r2SCAN+U gives the (10-11) surface plane of SrNi2F6 (P-31m) (top layer F, then F and Ni) a surface formation energy of 0.60 J/m2. r²SCAN predicts that the (110) surface plane of Sr2Fe3O3Se2 (Pbam) (top layer a half-occupied layer of Fe, then Se) has a surface formation energy of 0.86 J/m2. r²SCAN predicts that the (111) surface plane of Ba2UO2(PO4)2 (P-1) (top layer 2 O, then 4 O) has a surface formation energy of 0.48 J/m2. r²SCAN gives the (010) surface plane of Sc3IrZn2 (Cmmm) (top layer Zn, then Sc) a surface formation energy of 1.51 J/m2. r²SCAN gives the (100) surface plane of HfSn (P2_13) (top layer HfSn, then HfSn) a surface formation energy of 1.18 J/m2. r²SCAN gives the (100) surface plane of Heusler YAu2In (top layer a half-occupied layer of Au, then YIn) a surface formation energy of 1.21 J/m2. r²SCAN predicts that the (10-10) surface of TlScMo2O8 (P-3m1) (ending in O (out of MoO2) over MoO (out of MoO2) and 2 O) has a surface formation energy of 0.54 J/m2. r2SCAN+U gives the (110) surface plane of Co(BF4)F (C2/c) (top layer F, then BF) a surface formation energy of 0.23 J/m2. r²SCAN gives the (001) surface of MgZrZn3 (Cmcm) (ending in MgZrZn3 over MgZrZn3) a surface formation energy of 1.48 J/m2. r²SCAN predicts that the (100) surface plane of Hf2Ga (I4/mcm) (top layer a half-occupied layer of Ga, then Hf) has a surface formation energy of 2.30 J/m2. r²SCAN gives the (010) surface plane of PuTcB4 (Pbam) (top layer 2 B, then Pu) a surface formation energy of 2.61 J/m2. r²SCAN predicts that the (100) surface plane of CdSiAs2 (P-4m2) (top layer a half-occupied layer of SiAs, then CdAs) has a surface formation energy of 0.60 J/m2. r²SCAN gives the (010) surface of epsilon-Ag3Sn (Pmmn) (ending in half a plane of AgSn over 2 Ag) a surface formation energy of 0.82 J/m2. r²SCAN gives the (010) surface plane of In7Cr9S24 (Cm) (top layer In, then 2 S, InCr2S4, 2 S, Cr and CrS) a surface formation energy of 0.72 J/m2. r²SCAN predicts that the (310) surface plane of Nb5Se4 (I4/m) (top layer Se, then Nb, Se and Nb) has a surface formation energy of 0.68 J/m2. r2SCAN+rVV10 predicts that the (100) surface plane of MgAl2Te4 (I-4) (top layer Te, then a half-occupied layer of Te and MgAl2) has a surface formation energy of 0.57 J/m2. r²SCAN gives the (011) surface plane of Mg2Cu (Fddd) (top layer Mg, then Cu) a surface formation energy of 1.03 J/m2. r²SCAN predicts that the (100) surface plane of pyrite-type FeSe2 (top layer Se, then Fe) has a surface formation energy of 0.93 J/m2. r²SCAN gives the (0001) surface plane of ScCrC2 (P6_3/mmc) (top layer a half-occupied layer of Sc, then C) a surface formation energy of 2.61 J/m2. r²SCAN gives the (001) surface plane of Ca2FeN2 (C2/m) (top layer Fe, then N) a surface formation energy of 1.15 J/m2. r²SCAN predicts that the (021) surface of CaBi2O5 (Cmcm) (ending in half a plane of O over Ca) has a surface formation energy of 0.46 J/m2. r²SCAN predicts that the (100) surface plane of orthorhombic ZnGeN2 (Pna2_1) (top layer ZnGeN2, then ZnGeN2) has a surface formation energy of 1.84 J/m2. r²SCAN predicts that the (102) surface plane of ZnBeO2 (I-42d) (top layer O, then Zn2Be2O2) has a surface formation energy of 1.31 J/m2. r²SCAN gives the (01-12) surface of NaLi3BaB6O12 (R-3) (ending in O over B) a surface formation energy of 0.82 J/m2.